Computed values

When CmSeBr in No. 14 is calculated with r²SCAN+rVV10, the electron effective mass at 3° from the c axis is 11 mₑ, the conduction-band effective mass 3° off the bc-plane normal is 14 mₑ and the electron effective mass along b is 21 mₑ. We ran r2SCAN on cadmium(II) oxide in No. 194 and found that its electron effective mass in the ab plane is 0.10 mₑ and its effective mass of electrons along the crystallographic c axis is 0.18 mₑ. Experimentally, CdO (Fm-3m) has an electron mass of 0.14 m_e and an electron mass of 0.3 m_e. We ran r²SCAN+rVV10 on C6H13Cl2NO in No. 2 and found that its conduction-band effective mass at 21° from [101] is 1.5 mₑ, its conduction-band effective mass at 24° from [10−1] is 4.3 mₑ and its effective mass of electrons (24° from the normal to the a–c plane) is 11 mₑ. When Sr3SnS4 in I4/mmm is calculated with r²SCAN+rVV10, the electron effective mass in the ab plane is 0.16 mₑ and the effective mass of electrons along the crystallographic c axis is 2.4 mₑ. When CrFe3Li3O8 in No. 12 is calculated with r²SCAN+U, the electron effective mass at 18° from the c axis is 3.5 mₑ, the electron effective mass along b is 4.8 mₑ and the conduction-band effective mass 18° off the bc-plane normal is 6.3 mₑ. We ran r2SCAN on Sr6Si2O in P21/c and found that its electron effective mass me* at 3° from a is 0.77 mₑ, its electron effective mass along b is 1.1 mₑ and its electron effective mass along a direction 3° from the reciprocal axis c* is 3.1 mₑ. When lithium beryllium phosphate in No. 82 is calculated with r2SCAN, the electron effective mass in the ab plane is 0.58 mₑ and the effective mass of electrons along the crystallographic c axis is 0.61 mₑ. When beta-Mo2SmRbO8 is calculated with r2SCAN, the effective mass of electrons along the crystallographic c axis is 2.2 mₑ and the effective electron mass in the a direction is 2.3 mₑ. We ran r²SCAN+U on Cr2P3TeO12 in No. 9 and found that its electron effective mass along a direction 9° from the reciprocal axis c* is 4.2 mₑ, its electron effective mass along b is 11 mₑ and its electron effective mass me* at 9° from a is 12 mₑ. When Li4MnTiO6 in C2 is calculated with r²SCAN+U, the conduction-band effective mass along the [101] axis is 2.4 mₑ, the electron effective mass along b is 5.3 mₑ and the conduction-band effective mass along the [10−1] axis is 9.8 mₑ. We ran r2SCAN on CuSm2RbS4 in No. 63 and found that its effective electron mass in the a direction is 0.32 mₑ, its electron effective mass along b is 0.94 mₑ and its effective mass of electrons along the crystallographic c axis is 2.2 mₑ. When C20H14N6PdS4 in No. 2 is calculated with r²SCAN+rVV10, the electron effective mass me* at 6° from a is 3.5 mₑ, the effective mass of electrons (8° from the normal to the a–c plane) is 15 mₑ and the electron effective mass along a direction 5° from the reciprocal axis c* is 47 mₑ. We ran r2SCAN on KLiSnF4 in P21/m and found that its electron effective mass along b is 0.69 mₑ, its effective electron mass in the a direction is 0.81 mₑ and its effective mass of electrons along the ab-plane normal is 16 mₑ. When C4H14Br2N2 in No. 14 is calculated with r²SCAN+rVV10, the conduction-band effective mass 18° off the bc-plane normal is 0.64 mₑ, the electron effective mass at 18° from the c axis is 1.1 mₑ and the electron effective mass along b is 1.5 mₑ. We ran r2SCAN on K2BaCr2O8 in R-3m and found that its electron effective mass in the ab plane is 4.9 mₑ and its effective mass of electrons along the crystallographic c axis is 4.3 mₑ. We ran r2SCAN on Ta2La3N5S2 in No. 139 and found that its electron effective mass in the ab plane is 0.14 mₑ. When larsenite (ZnPbSiO4) is calculated with r2SCAN, the effective mass of electrons along the crystallographic c axis is 0.51 mₑ and the effective electron mass in the a direction is 0.65 mₑ. When CrLiRbO4 in No. 173 is calculated with r2SCAN, the electron effective mass in the ab plane is 36 mₑ and the effective mass of electrons along the crystallographic c axis is 3.4 mₑ. We ran r2SCAN on Rb2Bi2Se3O9F2 in No. 8 and found that its conduction-band effective mass 14° off the bc-plane normal is 0.45 mₑ, its electron effective mass along b is 0.54 mₑ and its electron effective mass at 14° from the c axis is 1.1 mₑ. We ran r2SCAN on RhMgSr2O6 in No. 87 and found that its electron effective mass in the ab plane is 0.50 mₑ and its effective mass of electrons along the crystallographic c axis is 22 mₑ. We ran r²SCAN+rVV10 on BiDyTl2S4 in No. 10 and found that its conduction-band effective mass at 2° from [101] is 0.18 mₑ, its electron effective mass along b is 0.21 mₑ and its conduction-band effective mass at 8° from [10−1] is 0.80 mₑ. When BaPbGeS4 in P21/m is calculated with r²SCAN+rVV10, the electron effective mass me* at 15° from a is 0.24 mₑ, the electron effective mass along b is 0.80 mₑ and the electron effective mass along a direction 15° from the reciprocal axis c* is 2.6 mₑ. When Sn3Y2Pb3S12 in No. 26 is calculated with r2SCAN, the effective electron mass in the a direction is 0.31 mₑ, the effective mass of electrons along the crystallographic c axis is 0.37 mₑ and the electron effective mass along b is 0.61 mₑ. We ran r2SCAN on BaPr2In2O7 in P42/mnm and found that its electron effective mass in the ab plane is 0.35 mₑ and its effective mass of electrons along the crystallographic c axis is 0.50 mₑ.